Task: estimate the r2SCAN+rVV10 result for an F atom (bonded to Ga and Zn of the surface) of reacted F2 (split into F (on Ga and Zn) and F (on Zn)) on clean amorphous InGaZnO<sub>4</sub> surface (θ = 0.86 nm⁻²) (remark: one small patch, and a learned potential made the glass; other products may be lower).
Answer: r(F_ads–Ga_surf) 1.87 Å, r(F_ads–Zn_surf) 2.05 Å and height z (z = 0 at the top heavy atom of the adsorbate-free surface) -1.4 Å